Calculated properties

formula  system  theory  remark  Gibbs energy of the fourth intermediate relative to the separated reactants (with the bond broken and a new group on the center, 25 °C) [kJ/mol]  Gibbs energy of the fifth transition state relative to the separated reactants (H transfer, 25 °C) [kJ/mol]  Gibbs energy of the fifth intermediate relative to the separated reactants (with the bond broken and a new group on the center, 25 °C) [kJ/mol]  Gibbs energy of the sixth transition state relative to the separated reactants (Si-Sn forms, 25 °C) [kJ/mol]  Gibbs energy of the sixth intermediate relative to the separated reactants (adduct, 25 °C) [kJ/mol]  Gibbs energy of the seventh transition state relative to the separated reactants (Si-O breaks, 25 °C) [kJ/mol]
the aqueous oxidation of the Si-Sn bond of SiF3-SnH3 (a cluster model of SiGeSn) by HO2⁻  3 further explicit waters, etchant at 1 mol/L, multistep oxidation  PBE0-D3(BJ)/SMD//B3LYP-D4  this method missed its lab check  -44.5  -34.2  -46.1  -18.1  -34.3  -33.1